[r2SCAN+U] Fr2LiMn3F12 (space group R-3): Mn spin moment magnitude (with SOC) = 3.27 Bohr magnetons, spin contribution to the total magnetic moment with SOC = 12.00 μB per formula unit
[r2SCAN+U] Sr2MnWO6 (space group C2/m): Mn spin moment magnitude (with SOC) = 4.19 Bohr magnetons